DFT results

Within r2SCAN + Landauer transport, Ta at the Σ13 (510)[001] symmetric tilt grain boundary in bcc Mo (substituting for Mo, 3.95 solute atoms per nm²) (remark: this method missed its lab check on pure metals' clean boundaries; may not be converged) is found to have a ΔRA relative to the clean boundary of 0.020 fΩ m², a specific resistance of 0.608 fΩ m², an average reflection probability R of 42.9 % and a G/A (Landauer) of 0.7057 ×10¹⁵ S/m².